Computed values

r2SCAN's bands fitted to HSE06's (with spin-orbit coupling) run on ordered Cs1.5Na0.5S (P21/m, monoclinic), temperature: 600, bands: hse06, carriers: electrons, doping: 19 finished: HSE06 band gap of the underlying bands, including spin–orbit coupling = 3.43 eV
r2SCAN meta-GGA run on LiY3Ga intermetallic (Cmcm, orthorhombic) finished: formation energy per atom = -0.29 eV/atom
r2SCAN+U run on strontium vanadium oxide Sr8V6O19 (C2, monoclinic) finished: B_0 = 141 GPa
DFT (PBEsol) run on Hf3C2N (Immm, orthorhombic), wavelength: 555, thickness: 200 finished: b* (yellowness/blueness) = -5, chroma C* = 5, flat-surface solar absorptance = 51 %, daylight transmittance at a film thickness of 200 nm = 0.00 %, width of the photon-energy interval showing hyperbolic behaviour = 0.00 eV, reflectance contrast between polarisations at 555 nm = 3 points
r2SCAN+rVV10 run on BaCu2Sn2 intermetallic (C2/m, monoclinic), (40-1) slab finished: surface energy = 0.69 J m-2
r2SCAN meta-GGA run on rhodium iridium boride RhIrB (Pnma, orthorhombic), (100) slab finished: work function Φ = 5.68 eV
r2SCAN meta-GGA run on ordered Mg0.2Cd0.8S (I-4, tetragonal) finished: calculated E_P at the smallest direct gap = 8.55 eV
Boltzmann equation in r2SCAN run on Al4SiC4 (P63mc, hexagonal) finished: relative coherence contribution to the lattice thermal conductivity at room temperature (BTE, r2SCAN) = 1.00 %, max-to-min anisotropy ratio of the phonon thermal conductivity at room temperature from r²SCAN BTE calculations = 1.60, lattice thermal conductivity along the least conductive direction at room temperature (BTE, r2SCAN) = 20.25 W/(m·K), mode-averaged phonon linewidth normalized by frequency at room temperature with the r2SCAN meta-GGA = 0.9 %, isotropic average of the lattice thermal conductivity at room temperature at the r2SCAN level = 28.31 W/(m·K)
r2SCAN meta-GGA run on barium lutetium oxide Ba3Lu2O6 (Cmce, orthorhombic) finished: B_0 = 95 GPa
r2SCAN meta-GGA run on MnFe5 (Amm2), (101) surface finished: surface energy = 2.35 J m-2
r2SCAN meta-GGA run on NdMg3 intermetallic (Fm-3m, cubic) finished: Drude plasma frequency calculated with r2SCAN = 4.38 eV, 300 K resistivity of 8-nm-wide square nanowires calculated with the r²SCAN functional = 36.4 uOhm cm, r2SCAN electron-phonon resistivity at 77 K in the Ziman approximation = 3.50 uOhm cm, electron transport lifetime τ_tr at room temperature (Drude model, r2SCAN) = 13.2 fs, phonon-limited (1/ρ)(dρ/dT) at room temperature from r2SCAN = 0.356 % per K, r2SCAN electrical resistivity anisotropy ratio (max/min) = 1.00
r2SCAN meta-GGA run on scandium copper germanide ScCuGe (P-62m, hexagonal) finished: B_0 = 114 GPa
r2SCAN+D4 run on mercury hafnium sulfide HgHfS2 (R-3m, rhombohedral) finished: volume per atom = 25.0 Å³ per atom
r2SCAN meta-GGA run on MgAg2 intermetallic (Cmcm, orthorhombic), (010) slab finished: surface energy = 0.89 J m-2
HSE06 hybrid DFT run on copper cadmium gallium sulfide CuCdGaS3 (C2221, orthorhombic) finished: calculated band gap = 1.93 eV
r2SCAN meta-GGA run on Ti3ON (R3c), (10-14) surface finished: surface energy = 2.19 J m-2